Crystal; Space group; System; Theory; Remark; Thermoelectric power at 600 K and a carrier density of 1e+18 cm⁻³ [uV/K]; Thermoelectric power at 600 K and a carrier density of 1e+19 cm⁻³ [uV/K]; Thermoelectric power at 600 K and a carrier density of 1e+20 cm⁻³ [uV/K]; Thermoelectric power at 600 K and a carrier density of 1e+21 cm⁻³ [uV/K]
PdB2O4; I-42d, no. 122; conduction-band electrons; r²SCAN+SOC; The undoped crystal's own electrons and holes change the coefficient by 10 μV/K or more up to 10¹⁸ per cm³ at 900 K, and the second set's often at heavier doping and lower temperature too. Those values hang on the gap, and on giving electrons and holes the same relaxation time. r2SCAN usually makes a gap too narrow. HSE06 gives these bands a gap of 2.92 eV; -640; -443; -250; -86
silver plumbite; C2/c, no. 15; free holes; r²SCAN+SOC; -; 707; 508; 311; 126